Calculated properties

Crystal & Space group & Case & Method & Theoretical smallest direct gap [eV] \\
\hline
lead tin titanium oxide Pb$_{2}$SnTi$_{3}$O$_{9}$ & P4/mmm, no. 123 & external pressure of 8 GPa & PBE0 & 3.037 \\